In-Ga-Zn oxide (amorphous, 4:2:3 metal atomic ratio), In atom (bonded to 5 O; 3.09 Å from the defect) at an O vacancy holding one H (charge +1; as H on metal; the missing O was bonded to 3 In and 1 Zn; nearest metals In at 1.9 Å, Zn at 2.0 Å, In at 2.5 Å, In at 3.1 Å and Zn at 3.5 Å)
functional: DFT (r2SCAN)
remark: not checked against measurements; a learned potential made the glass; without the cell's charged background, about 0.2 eV higher per unit of positive charge; with the core hole its sign may differ
In 1s XPS binding energy shift (initial-state approximation) referenced to the mean of all In sites in the defect-free film: 0.44 eV
initial-state In 1s core-level shift (CLS) from the same atom's binding energy in the pristine structure: 0.25 eV

HCO(ads) → CH(ads) + O(ads) on the W(110) surface
functional: r²SCAN+rVV10//rev-vdW-DF2
remark: the same calculation in rev-vdW-DF2 missed its lab check
activation energy from the adsorbed reactant: 0.19 eV

Sn at the (11-21)[1-100] symmetric tilt grain boundary in hcp Ru, one solute atom per 0.84 nm²
functional: RPBE
remark: only its sign in r2SCAN was checked against measurements
Rice-Wang change in work of separation per solute atom, solute left in its as-cleaved position (negative if embrittling): -2.42 eV

gaseous Si(OMe)3(OiPr)
functional: PBE0-D3(BJ)
magnitude of the dipole moment: 0.26 D
ε_HOMO: -8.03 eV
calculated ε_LUMO − ε_HOMO: 7.88 eV
zero point energy: 599.5 kJ/mol
S°(298 K): 532 J/(mol K)
harmonic vibrational frequency of the most intense IR band: 1153 1/cm

amorphous In-Ga-Zn oxide (In:Ga:Zn = 1:3:2), Ga atom (bonded to 3 O and 1 H; to 4 O without the defect; 1.71 Å from the defect) at an O vacancy holding one H (charge +1; as H on metal; the missing O was bonded to 3 Ga; nearest metals Ga at 1.7 Å, Ga at 1.9 Å, Ga at 2.0 Å, Zn at 3.5 Å and Zn at 3.5 Å)
functional: LAK on r²SCAN geometries
remark: such values missed their lab check; a learned potential made the glass
quadrupole interaction constant C_Q of the ⁷¹Ga nucleus: 33.7 MHz

gaseous As(OH)⁻, anion of: hydroxoarsenic
functional: ωB97M-V//ωB97X-D3(BJ)
multiplicity of the electronic ground state: 2

a-InGaZnO₄ (low density, 4.75 g/cc), O atom (bonded to 1 In, 1 Ga and 1 Zn; 3.56 Å from the defect) at an O vacancy holding two H (charge 0; as two H on metals; the missing O was bonded to 2 In, 1 Ga and 1 Zn; nearest metals In at 2.0 Å, Ga at 2.3 Å, In at 2.5 Å, Zn at 2.5 Å and Zn at 3.4 Å)
functional: DFT (r2SCAN)
remark: such values missed their lab check; a learned potential made the glass
NQCC C_Q for ¹⁷O: 5.14 MHz
electric-field-gradient (EFG) asymmetry η: 0.32

amorphous In-Ga-O with In:Ga = 1:1, In atom (bonded to 5 O at 2.05 to 2.19 Å) (the higher in coupling of 2 such), defect-free, melt-quenched sample 3
functional: DFT (r2SCAN)
remark: such values missed their lab check, which had only other elements; a learned potential made the glass
indium-115 quadrupolar coupling C_Q: 260 MHz
electric-field-gradient (EFG) asymmetry η: 0.88

bare Mo(110), surface Mo atom (bonded to 10 Mo, and to C of the adsorbate; level with the adsorbate-free surface's top heavy atom; one of 3 alike) beside the adsorbed product of the step NMe2* → NMe* + CH3* (earlier: NMe2 is adsorbed alone), coverage 0.89 per nm²
functional: r²SCAN+rVV10
remark: the product may have lower forms
shortest Mo–Mo bond: 2.61 Å
max. Mo-Mo bond distance: 3.16 Å
Mo–C bond length to the adsorbate: 2.41 Å

a regular Ga-O bond near the interface of amorphous Al2O3 on amorphous In3GaZn2O8, 0.4 Å into the amorphous Al2O3 from interface 1, total charge 0, reaction: Ga-O + H2 → Ga-H + H-O
functional: HSE06 + transition-state theory with a kT/h prefactor
remark: one path at one site in one model; not checked against measurements
log10 of the forward rate constant (s⁻¹) from the ZPE-corrected barrier at 125 °C: -4.4
log10 of the forward rate constant (s⁻¹) from the ZPE-corrected barrier at 400 °C: 2.9

Si nitride Si-N bond cleavage by OH⁻ (SiF₃-NHSi(OH)₃ cluster, aqueous phase), 3 additional explicit water molecules, 1 M etchant, associative pathway, not the lowest path found
functional: LC-ωPBE-D3(BJ)/SMD//B3LYP-D4
remark: this method missed its lab check; ωB97M-V's Si-N barriers are far below those from measured etch rates
ΔG‡(25 °C, largest rise from reactants or any earlier minimum): 64.4 kJ/mol

otherwise H-covered Si(001)-(2×1) with SB steps (nonrebonded), reaction GeH2(g) → GeH2* (addition to dangling bonds; the Ge atom bridges the two sites) at two neighbouring atoms of a step's edge (bare Si and bare Si), A = 4.73 nm² per surface cell
functional: r²SCAN+rVV10
ΔE_ZPE of the product state, referenced to the separated reactants: 0.15 eV

the gas-phase dissociation BiCl2⁺ → BiCl + Cl⁺
functional: ωB97M-V//ωB97X-D3(BJ)
remark: not checked against measurements
dissociation energy at 0 K: 7.36 eV

polar orthorhombic (Pca21) Hf0.5Zr0.5O2 with Yb on 12.5% of the cation sites and compensating vacancies on 3.12% of the O sites, stress-free, one quasi-random Hf14Zr14Yb4O62 cell, single domain, axis 1 the long one and 3 along the polarization as counted from fluorite
functional: hybrid DFT (HSE06)
remark: not checked against measurements
e31 piezoelectric coefficient: -0.10 C m⁻²
e32 piezoelectric coefficient: -0.96 C m⁻²
e15 piezoelectric coefficient: 0.17 C m⁻²
e24 piezoelectric coefficient: 0.66 C m⁻²

amorphous RuO₂ film on Ru(0001) bearing 3.8 OH/nm² (model of the native oxide on Ru), TiCl4 adsorbed, supercell area 1.57 nm², p_gas = 10 Pa
functional: transition-state theory on rev-vdW-DF2//r²SCAN+rVV10
remark: not checked against measurements; a structure isn't fully relaxed; its electronic state is in doubt; one patch of a glass that a learned potential made; the reference surface relaxed to a lower form
log10 of the equilibrium site occupancy (fraction of sites) by the intact molecule at 250 °C, neglecting reactions: 0.0

gas-phase ion-pair formation e⁻ + AlH(NEtMe) → AlH⁻ + NEtMe⁺ (rearranged) + e⁻
functional: PBE0-D3(BJ)//ωB97X-D3(BJ)
remark: not checked against measurements
0 K thermochemical threshold energy: 7.44 eV